At the GGA-PBEsol level, WReO6 [P4/mmm] (at 6 GPa) shows a volume change of -2.218 %.

At the GGA-PBE level, Sr2TiIrS6 (strontium titanium iridium sulfide) [I4/m] (external pressure of 1.5 GPa) shows a volume change of -1.862 %.

According to r²SCAN+rVV10, AlBNAs [R3m] (external pressure of 1 GPa) has a volume change of -1.226 %.

According to PBE+D3(BJ), AlB5N6 [P-62m] (external pressure of 1 GPa) has a volume change of -2.877 %.